Computed values

[HSE] rutile SnO2, N at the O position complexed with Sb at the Sn position, charge +1, spin 1/2, about Cs symmetry, nucleus: Sb with 5 O at 1.98 to 2.01 Å and 1 N at 2.07 Å, part of the defect, 2.07 Å from the atom with the most spin: C_Q(¹²¹Sb) = 125 MHz, quadrupolar asymmetry parameter η_Q = 0.08, net spin within the atom's Voronoi cell = -0.006 electrons, PAW-sphere s spin population of the atom = -0.006 electrons, PAW-sphere p spin population of the atom = -0.010 electrons, d-projected spin magnetization within the atom's PAW sphere = 0.001 electrons